{"formula": "PdCu6", "sg": "R-3m", "xc": "r²SCAN-L", "density [g/cm3]": 9.40, "DOS(EF) [per eV per atom]": 0.31}
{"formula": "monoclinic PbTe₄Y₂", "sg": "P2/m", "xc": "r²SCAN+rVV10", "density [g/cm3]": 6.02, "formation energy with respect to competing phases [meV/atom]": 35, "crystal binding energy relative to isolated atoms [eV atom⁻¹]": 4.42}
{"formula": "triclinic AsCa₁₆O₄₈Sn₁₅", "sg": "P1̄", "xc": "r2SCAN", "density [g/cm3]": 5.50, "formation energy with respect to competing phases [meV/atom]": 28, "crystal binding energy relative to isolated atoms [eV atom⁻¹]": 5.23}
{"formula": "orthorhombic BaC₂N₄Zn", "sg": "Pbca", "xc": "r²SCAN+rVV10", "density [g/cm3]": 3.93, "formation energy with respect to competing phases [meV/atom]": -35, "crystal binding energy relative to isolated atoms [eV atom⁻¹]": 5.43}
{"formula": "monoclinic NbTa₃W", "sg": "C2/m", "xc": "r2SCAN", "density [g/cm3]": 15.55, "formation energy with respect to competing phases [meV/atom]": 16, "crystal binding energy relative to isolated atoms [eV atom⁻¹]": 7.69, "DOS(EF) [per eV per atom]": 1.07}
{"formula": "tetragonal AlHf₂Si₂", "sg": "P4/mbm", "xc": "r²SCAN+rVV10", "density [g/cm3]": 8.85, "formation energy with respect to competing phases [meV/atom]": 114, "crystal binding energy relative to isolated atoms [eV atom⁻¹]": 5.94, "DOS(EF) [per eV per atom]": 0.62}
{"formula": "monoclinic Ba₂Be₂P₃", "sg": "C2/m", "xc": "r²SCAN+rVV10", "density [g/cm3]": 3.99, "formation energy with respect to competing phases [meV/atom]": 95, "crystal binding energy relative to isolated atoms [eV atom⁻¹]": 4.16, "DOS(EF) [per eV per atom]": 0.11}
{"formula": "cubic Ir₇Ru", "sg": "Fm3̄m", "xc": "r2SCAN", "density [g/cm3]": 21.31, "formation energy with respect to competing phases [meV/atom]": 13, "crystal binding energy relative to isolated atoms [eV atom⁻¹]": 7.02, "DOS(EF) [per eV per atom]": 0.87}